M06-SX gives Ga5AlP4As2 [P3m1] (-2% uniaxial strain along [11-20]) a calculated minimum vertical band gap of 1.753 eV.
rVV10 gives S2Se3TeTi3 [P3m1, No. 156] (remark: without LO-TO splitting) an ω_max(Γ) of 332 cm-1.